Calculated properties

Q: What does PET-OMat-S (machine-learned potential) give for Co4Ga3Ge in P4/mmm (+1% uniaxial strain along [110], other dimensions held)?
A: The lowest optical phonon at the zone centre (negative if imaginary) is 67.59 cm⁻¹.